## Si(100)-(2×1):H with H–Si–Si–H dimers, surface Si atom (bonded to 3 Si, and to Sb of the adsorbate; level with the adsorbate-free surface's top heavy atom) beside the adsorbed product of the step Si-H* + Sb(NMe2)3 → Si-Sb(NMe2)2* + HNMe2, surface coverage 0.85 nm⁻²
r2SCAN on r2SCAN+rVV10 geometries results
remark: the product may have lower forms; less sure, as electrons probably drifted into a level that the hole pulls down
Bader charge on Si in the core-hole state, including the charge of the hole: -1.26 e